Simulation summary

WMo3Se3S3Te2 in Pm, under biaxial strain of +3% in the (001) plane
functional: GW (G₀W₀@PBE)
theoretical direct gap Eg,dir: 0.867 eV

Al4SbAs3 in P-43m, +3% uniaxial deformation along [001]
functional: GGA-PBE
hole eff. mass (directional harmonic avg.): 0.181 m_0
elastic strain energy: 4.824 meV per atom
applied uniaxial stress (σ > 0 for tension): 2.129 GPa

Cu2GaInSe4 in I-4, under biaxial strain of -2.4% in the (001) plane
functional: GGA-PBE
theoretical VBM–CBM gap: 0.00 eV

schafarzikite (FeSb2O4)
functional: DFT-LDA
remark: doubtful: it includes the strain energy of another functional's geometry
formation energy per atom: -1.34 eV atom⁻¹